Calculated properties

Task: estimate the rMS-RPBEl result for Ta_Mo in ZrMo2B4 [C2/m] (1-in-10 replacement) (remark: doubtful: it includes the strain energy of another functional's geometry).
Answer: energy of substitution -0.9 eV

Q: What does HSE06 give for C substituting for B (10-fold site) in Mo5B3 [Fmmm] (1 in 12)?
A: The energy of substitution is 2.3 eV.

Task: estimate the MACE-MPA-0 (machine-learned potential) result for Al substituting for Ni in NiBiTe [Pmn21] (1 in 8).
Answer: energy of substitution 0.5 eV

Task: estimate the HSE06 result for Ag substituting for In (site 1 of 3) in Y2PdIn8 [P4/mmm] (1 in 24) (remark: doubtful).
Answer: energy of substitution 0.1 eV

Task: estimate the r2SCAN+SOC result for Si_Al in Sc4Cu2GaAl [R-3m] (1-in-4 replacement) (remark: doubtful: it includes the strain energy of another functional's geometry).
Answer: energy of substitution -0.7 eV

Task: estimate the r2SCAN+rVV10+SOC result for N_S (site 5 of 10) in Ta2NbMo2S10 [P1] (1-in-20 replacement) (remark: doubtful: it includes the strain energy of another functional's geometry).
Answer: energy of substitution 1.4 eV

Task: estimate the vdW-DF3-opt2 result for Cu_Nb (site 2 of 2) in NbIr [Pmma] (1-in-12 replacement) (remark: doubtful: it includes the strain energy of another functional's geometry).
Answer: energy of substitution 1.1 eV

Q: What does r2SCAN+D3(BJ) give for As_O in KZn2BO3Br2 [R32] (1-in-12 replacement) (remark: doubtful: it includes the strain energy of another functional's geometry)?
A: The energy of substitution is 5.9 eV.